Computed values

Calculations on D03 Cu3Al (r2SCAN-relaxed structure) with DFT-PBEsol (remark: the lattice has imaginary phonons at 295 K in one or more functionals) yield a ρ₀ × λ, isotropic constant electron mean free path of 7.13 ×10⁻¹⁶ Ω m².